Crystal; Space group; Theory; Result
SnMn₅O₈; No. 1; hybrid DFT (HSE06); calculated band gap 1.12 eV
Cu₃NiSc₂; No. 166; DFT (r2SCAN); "permittivity at 633 nm (ε1) -5.2; permittivity at 633 nm (ε2) 16"
Co₅NbTi₆; No. 71; DFT (r2SCAN); "resistivity times mean free path along worst axis 22.2 ×10⁻¹⁶ Ω m²; spin polarisation of current 18 %"
NiLaSi; No. 198; DFT (r2SCAN); "permittivity at 633 nm (ε1) -4.5; permittivity at 633 nm (ε2) 25"